Calculated properties

Q: What does r²SCAN give for an O atom (bonded to 3 In and 1 Zn; 3.50 Å from the defect) at an O vacancy holding one H (charge -1; as H on metal; the missing O was bonded to 1 In, 1 Ga and 1 Zn; nearest metals Ga at 1.6 Å, In at 1.9 Å, Zn at 1.9 Å, Ga at 3.2 Å and In at 3.5 Å) in InGaZnO4 (amorphous, quench rate = 3 K/ps) (remark: such values missed their lab check; a learned potential made the glass; metals trap two of the electrons, and in HSE06 such forms are almost never as stable as charge +1; includes a lasting rearrangement of the glass; the sign means little, as η is near 1)?
A: The ¹⁷O quadrupole coupling constant (C_Q) is 2.16 MHz and the η_Q is 0.90.

Task: estimate the rev-vdW-DF2 result for atomic H adsorbed on Al/Co-terminated CoAl(110) precovered with 6.6 H per nm² (0.91 nm² cell).
Answer: shortest H-Co distance (adsorbate H, surface Co) 1.71 Å

Q: What does r²SCAN ΔSCF on r²SCAN+rVV10 geometries give for an O atom (bonded to C; 3.7 Å above the adsorbate-free surface's top heavy atom; one of 3 alike) of intact adsorbed Mo(CO)6 on hydroxylated wurtzite ZnO(0001) (5.6 bridging OH/nm²) (adsorption density 0.92 nm⁻²) (remark: not checked against measurements; the slab has an unscreened polarization field; a bond of the surface opens)?
A: The ΔE_B(O 1s) vs. O bonded to C in gas-phase molybdenum hexacarbonyl is -3.50 eV, the initial-state part of the O 1s shift (relative to O bonded to C in gaseous hexacarbonylmolybdenum) is -2.33 eV and the final-state (screening) part of the O 1s shift (relative to O bonded to C in gaseous hexacarbonylmolybdenum) is -1.17 eV.

Q: What does HSE06-D3(BJ)//r²SCAN+rVV10 give for the reaction O-WCl4* + H2O + H2O → O-WCl3(OH)* + HCl + H2O (co-reactant's ligand exchange; following O-H* + WCl5 → O-WCl4* + HCl; the grafted W is bonded to one O and one OH of the surface) on OH-terminated α-cristobalite SiO2(101), 4.9 single SiOH/nm² (1.63 nm² simulation cell) (remark: not checked against measurements)?
A: The co-adsorption energy of both molecules before reaction, negative if bound is -2.10 eV, the net reaction energy including product desorption, from separated reactants to separated products is 0.07 eV, the overall reaction energy at the best site found, separated reactants to separated products is -0.07 eV, the ΔE_rxn from the separated reactants to the adsorbed products, prior to desorption is -0.74 eV and the desorption energy E_des of both volatile products is 0.81 eV.